DFT results

- La4AsPSe2 (P2/m): r²SCAN+rVV10 C44 61.0 GPa, C55 61.0 GPa, C66 44.9 GPa, C15 -24.6 GPa, C25 23.9 GPa, C35 -0.4 GPa